Computed values

RPBE on rescaled r2SCAN geometries predicts that phosphorus trapped by the silicon vacancy in Si2 V1 (space group No. 180) (P adjacent to 5 V and 9 Si, including the cost of creating the Si vacancy, relative to gas-phase P2 and pure silicon) (remark: not checked against measurements) has a solution energy E_sol excluding zero-point energy of -0.68 eV and an impurity solution energy after r2SCAN zero-point correction of -0.65 eV.

r2SCAN on r2SCAN+rVV10 geometries predicts that a C atom (bonded to 3 H and C) of intact adsorbed BuOH on hydroxylated monoclinic ZrO2(-111) surface (4.5 bridging OH/nm²) (surface coverage 0.75 nm⁻²) (remark: a bond of the surface opens) has an initial-state Bader charge of C (no core hole) of -0.04 e, a Bader charge on C in the core-hole state, including the charge of the hole of -1.11 e and an adsorbate Bader electron gain in the core-hole state (overstates charge transfer) of 0.09.

HSE06-D3(BJ) on r2SCAN+rVV10 geometries gives SnSSe (S-Sn-Se upward) on SnSe2, AbC AcB stacked heterobilayer (stacking sequence read from the bottom up, capital letters denote anions, lattice-matched by strain) (remark: not checked against measurements) an electrostatic potential offset between vacuum plateaus (top minus bottom) of 282.6 mV.

DFT (r2SCAN) gives an O atom (bonded to 4 Zn at 1.86 to 2.04 Å) in amorphous In-Zn oxide (In:Zn = 1:3) (defect-free, quenched sample 7) (remark: such values missed their lab check; a learned potential made the glass) a NQCC C_Q for ¹⁷O of 1.66 MHz and an asymmetry ηQ of the quadrupole coupling tensor of 0.59.

rev-vdW-DF2//r2SCAN+rVV10 gives CoCp2 adsorbed on Ge(100)-(2×1), with one Cl on each dimer atom (coverage 0.78 per nm², intact) (remark: not checked against measurements; the gap nearly closes, so it's sensitive to the cell and method) an adsorption energy, defined as E(adsorbate/surface) − E(surface) − E(free adsorbate) of -1.25 eV.

LAK on r2SCAN geometries gives a Zn atom (neighbours O at 1.93, 1.93, 2.07 and 2.09 Å; nearest metal Zn at 2.71 Å; 3.06 Å from the defect) at interstitial H (charge +1; as a hydroxyl; nearest metals Zn at 2.5 Å, Ga at 2.7 Å, In at 2.8 Å, Zn at 3.0 Å and Zn at 3.1 Å) in amorphous In-Ga-Zn oxide (In:Ga:Zn = 1:3:6) (remark: such values missed their lab check; a learned potential made the glass) a nuclear quadrupole coupling constant C_Q of ⁶⁷Zn of 36.3 MHz and an asymmetry ηQ of the quadrupole coupling tensor of 0.79.

TASK on r2SCAN+rVV10 geometries gives a wurtzite-phase Al0.67Sc0.33N(0001) layer between two platinum (111) contacts held at the same potential (8 cation planes, ordered alloy with zigzag chains of the minority cation, fcc Pt strained to the film, abrupt single-domain model, first metal plane of the top electrode replaced by Ru, polarization pointing away from the top interface) (remark: the same calculation in HSE06 missed its lab check; an electrode reconstructed) a Φn (P pointing away from the interface) of 2.01 eV, an electron Schottky barrier height with polarization pointing toward the interface of 2.74 eV, a hole injection barrier at the electrode from which the polarization points away of 1.99 eV and a hole injection barrier at the electrode to which the polarization points of 1.26 eV.

DFT-PBEsol gives Hf at the Rh(111)/TiN(111) coincidence interface with Ti-terminated TiN (1.00 nm² of interface per solute atom, surface cell ratio 16:13, relative rotation 13.9°, residual TiN strain -0.4% / -0.4%) (remark: not checked against measurements; an idealized interface, with no sites tried inside the TiN) an E_seg at the most favorable segregation site, relative to a substitutional site in bulk Rh (negative if bound) of -0.01 eV.

DD-PBE0 on HSE06 geometries predicts that Sb on Si's site next to Te on Si's site in diamond cubic Si (space group Fd-3m) (charge 0, spin 1/2, about C3v symmetry, nucleus: Sb with 3 Si at 2.54 Å and 1 Te at 3.25 Å, part of the defect, 4.05 Å from the atom with the most spin) (remark: the cell is far too small for this state; rough, as it's sensitive to the k-mesh; the isotropic part lacks core polarization) has a ¹²¹Sb isotropic hyperfine parameter a of -8.24 MHz and a ¹²¹Sb dipolar hyperfine coupling T (A∥ = a_iso + 2T) of 1.74 MHz.

hybrid DFT (HSE06) predicts that Cd on Si's site in alpha-quartz SiO2 (space group P3221) (charge -1, spin 1/2, about C1 symmetry, nucleus: O with 1 Si at 1.66 Å and 1 Cd at 2.40 Å, with the most spin) has an isotropic hyperfine parameter a for ¹⁷O of -42.7 MHz, an A_dip(¹⁷O) (A∥ = A_iso + 2A_dip) of -132 MHz, a ¹⁷O quadrupolar coupling constant CQ of -15.1 MHz, an asymmetry of the EFG tensor of 0.49, a spin density integrated over the atom's Voronoi cell of 0.902 electrons and a s-projected spin magnetization within the atom's PAW sphere of 0.012 electrons.

DFT-PBEsol predicts that diffusion of the pair of substitutional Cl and a vacancy on Al sites along the Σ5 (310)[001] symmetric tilt grain boundary in L12 Al3Sc (remark: not checked against measurements; may depend on the cell's width) has an Em along [1-30] of 2.33 eV, an excess migration barrier over bulk for the easiest direction of -0.13 eV and a migration barrier in the easiest direction minus the bulk's, plus the segregation energy of -2.44 eV.

DFT (r2SCAN) gives the complex formed by a C dopant on an O site and a W dopant on a Hf site in m-HfO2 (most stable configuration of each charge state) (remark: not checked against measurements) a lowest eigenvalue of the elastic dipole tensor in charge state 0 (positive for lattice expansion) of -2.6 eV, an intermediate eigenvalue of the elastic dipole tensor in charge state 0 (positive for lattice expansion) of -1.9 eV and a largest principal value of the elastic dipole tensor in charge state 0 (positive for lattice expansion) of 2.8 eV.

r2SCAN+rVV10 on rescaled r2SCAN geometries predicts that S diffusing interstitially in Si3 Ti5 (space group No. 193) (remark: not checked against measurements; a lower path may have been missed) has a migration energy for three-dimensional diffusion excluding zero-point energy of 6.34 eV and an activation energy for three-dimensional migration including r2SCAN zero-point energy of 6.33 eV.

r2SCAN+rVV10 gives the band of the S-H stretch of weakly hydrogen-bonded SH2 bonded to Zn (the 3rd highest in wavenumber of 3 such; 2 modes per cell) at the reacting site before the step S-H* + SiMe3(NMe2) → S-SiMe3* + HNMe2 on ZB ZnS(110) at a coverage of 1 H2S per top-layer Zn (2/3 as H2S*, 1/3 as SH* + H*) (computational cell 1.2 nm² in area) a harmonic frequency ω of the band's lowest-frequency mode of 2295 cm^-1 and a harmonic wavenumber of the highest mode in the band of 2329 cm^-1.

HSE06 on r2SCAN geometries predicts that an O atom (bonded to 2 In and 1 Zn at 1.92 to 2.15 Å) in amorphous InGaZnO_x (In/Ga/Zn molar ratio 5/1/6) (no defects, quench #5) (remark: such values missed their lab check; a learned potential made the glass) has a NQCC C_Q for ¹⁷O of 5.19 MHz.

rev-vdW-DF2 gives MoI4(a) → MoI3(a) + I(a) on Si-terminated Mo3Si(110) predosed to a coverage of 7.4 Cl atoms/nm² (slab area 1.35 × 10⁻¹⁴ cm² per cell) (remark: this method missed its lab check on clean surfaces' barriers; the layer rearranges into a higher form than its reference, and a lower one may exist; it binds differently on the clean surface) a ΔEa,app (covered − clean), with gas-phase reference states of 2.98 eV.

RPBE on r2SCAN geometries gives the recoil ejection of Ga from the surface of bare In0.5Ga0.5As(110) (kick along the outward normal to the Ga atom, which has 3 Ga-As bonds to the surface and lies 0.84 Å below the highest atom, 1.46 nm² cell at 0 K) (remark: not checked against measurements) an energy cost of removing a neutral gallium atom with all atomic positions fixed of 4.95 eV.

PBEsol on r2SCAN geometries predicts that an Re atom dissolved interstitially in amorphous W4N (seeded in the largest open-volume sites and relaxed, site-averaged) (remark: not checked against measurements; a learned potential made the glass) has an insertion energy relative to bulk Re of 1.16 eV.

rev-vdW-DF2 gives cleavage of hydrogen from surface-bound AlH2F, with AlHF and H both staying adsorbed, on Ni2Al3(10-11) terminated by aluminum (remark: this method puts whole depositions too far uphill) a ΔE_rxn (species adsorbed separately) of 0.09 eV.

hybrid DFT (HSE06) predicts that the complex formed by an Y dopant on an Al site and an Y dopant on an Al site in Al1 N1 (charge -1, spin 1/2, about Cs symmetry, nucleus: Al with 4 N at 1.87 to 1.90 Å, 5.33 Å from the atom with the most spin) (remark: the isotropic part lacks core polarization) has a ²⁷Al principal hyperfine constant Aii (smallest in magnitude) of 29.1 MHz, an intermediate-magnitude principal value of the ²⁷Al hyperfine tensor of 29.2 MHz and a largest-magnitude principal component of A(²⁷Al) of 33.1 MHz.

hybrid DFT (HSE06) predicts that Sc on S's site in free-standing monolayer 2H-WS2 (remark: such sites, shapes and spins missed their lab check) has a separation between the Sc atom and its closest neighbour, W, for q = -1 of 2.76 angstrom and a QB(Sc) at q = -1 of 1.41 e.

DFT (r2SCAN) gives interstitial O near the interface of amorphous HfO2 on amorphous Al2O3 (3.2 Å into the amorphous HfO2 from interface 2, bonded to 1 Al + 1 Hf + 1 O at charge +2, bonded to 1 Al + 2 Hf at charge -2, Fermi level at the VBM of amorphous HfO2, against O2 molecules) (remark: one site in one model; not checked against measurements) an E^f (q = +1) of 0.20 eV, an E^f (q = 0) of 0.70 eV and an E^f (q = -1) of 2.05 eV.

LAK on r2SCAN geometries predicts that an O atom (bonded to 1 In, 1 Ga and 2 Zn; 2.82 Å from the defect) (the lower in coupling of 2 such) at an O vacancy with one H 3.7 Å away (charge -1; as H on metal; the missing O was bonded to 1 In, 1 Ga and 2 Zn; the metals nearest to the vacant site are Ga at 1.2 Å, Ga at 1.7 Å, Ga at 2.8 Å, Zn at 3.0 Å and In at 3.3 Å) in a-InGaZnO4 (cooling rate 3 K/ps) (remark: such values missed their lab check; a learned potential made the glass; it may ionize in a larger cell; metals trap two of the electrons, and in HSE06 such forms are almost never as stable as charge +1; the sign means little, as η is near 1) has a NQCC C_Q for ¹⁷O of -1.23 MHz.

DD-RSH-CAM predicts that an Ir dopant on an Al site in Al1 As8 Ga7 (space group No. 216) (chemically ordered alloy) (remark: spin-orbit coupling matters here, and is left out; less sure for a partly filled d or f shell; a lower state may be missing) has a (+/0) donor level above the valence band of 0.65 eV, a (+/0) donor level below the conduction band of 1.05 eV, a (0/−) acceptor level above the valence band of 1.00 eV and a (0/−) acceptor level below the conduction band of 0.71 eV.

ωB97M-V//ωB97X-D3(BJ) predicts that the reactant complex of the gas-phase protolysis Zr(NH2)2Cl2 + NH3 → Zr(NH2)3Cl + HCl (singlet) (remark: not checked against measurements) has a H(298 K) − ΣH(free reactants, 298 K) of -79.4 kJ/mol.

r2SCAN+rVV10 gives Sb/GaAs(110) (single adatom, bare surface) (remark: this method missed its lab check on barriers) a lowest hopping diffusion barrier of 0.416 eV and a hopping diffusion barrier along the second easiest direction of 1.199 eV.

transition-state theory on r2SCAN+rVV10 with PBEsol's prefactor gives a single Hf adatom at a close-packed step of Rh(100) (remark: this method missed its lab check on barriers; the program warned about an electronic state; the slab's magnetism may be an artefact) an on-terrace surface-diffusion hopping rate per path at 25 °C of 9.5e-06 s⁻¹, an on-terrace surface-diffusion hopping rate per path at 100 °C of 0.028 s⁻¹, an on-terrace surface-diffusion hopping rate per path at 250 °C of 260 s⁻¹ and an on-terrace surface-diffusion hopping rate per path at 400 °C of 40000 s⁻¹.

r2SCAN+rVV10 on r2SCAN geometries gives an extra Ir atom in amorphous AlN (charge 0, mean over cells' lowest sites) (remark: not checked against measurements; a learned potential made the glass) an insertion energy relative to bulk Ir of 2.30 eV and a solution energy relative to an isolated Ir atom of -5.28 eV.

r2SCAN with half a core hole gives an O atom (neighbours Ga at 1.87 Å (which has 4 O), Zn at 1.99 Å (4 O), Zn at 2.04 Å (4 O), Zn at 2.08 Å (4 O)) in amorphous Ga-Zn oxide (Ga:Zn = 1:1) (defect-free, quenched sample 8, 1 eV broadening, energy scale calibrated to ZnO's measured peak) (remark: such values missed their lab check; a learned potential made the glass) an O K-edge XANES onset energy at σ = 0.25 Mb of 532.63 eV, an intensity-weighted mean energy of the O K-edge absorption (528–548 eV) of 538.95 eV, an oxygen K-edge absorption peak energy (1st of 2 peaks) of 536.0 eV and an energy position of oxygen K-edge XANES peak 2 of 2 of 539.3 eV.

LDA on r2SCAN+rVV10 geometries gives a capacitor at V = 0 (film: wurtzite Al0.67Sc0.33N (0001), both electrodes: TiN (111) with Ti termination) (8 cation planes thick, ordered alloy with zigzag chains of the rarer cation, rock-salt TiN strained to fit the film, abrupt single-domain model, with 1 N removed and 1 O added for each outermost cation at its top interface, polarized away from the top interface) (remark: not checked against measurements; the electrode is strained by up to 5.6%) an internal electric field along the film normal (positive along the polarization) of 3.6 MV/cm.

RPBE//rev-vdW-DF2 predicts that the reaction Ni(CH2CHCH2)2* → Ni(CH2CHCH2)(CH2CHCH)* + H* on Al/Ni-terminated NiAl(110) precovered with 6.4 CH3 per nm² (0.94 nm² cell) (remark: the barrier may be far too high, as the path may not begin at the reactant's lowest pose; the reactant is unbound in this method, so this means little) has an activation barrier relative to the adsorbed reactant of 2.43 eV.

TASK gives N on O's site with added H near the interface of amorphous SiO2 on amorphous InGaZnO4 (model 2) (1.5 Å deep in a-InGaZnO4, measured from interface 1) (remark: one site in one model; shallow levels aren't counted; the passivant doesn't stay bonded at the defect; a nearby site is lower; a lower state of another sort isn't counted; includes a wider rearrangement of the stack; a more oxidized form may be more stable; its depth differs with its charge) a lowest-formation-energy charge state with the Fermi level at the valence band edge of amorphous InGaZnO4 of 6 e.